Within r²SCAN, Fr2ThI6 (P-3m1) (remark: doubtful) is found to have a direction-averaged hole mass m<sub>h</sub> (harmonic mean) of 1.160 mₑ.